{"compound": "ordered PtIn1.5Ga0.5", "space_group": "Pn-3m", "method": "N12", "formation energy [eV per atom]": -0.41}
{"compound": "ordered In0.4Al0.2Ga0.4P0.8As0.2", "space_group": "Cm", "method": "PET-OMAD-S (machine-learned potential)", "formation energy [eV per atom]": -0.33}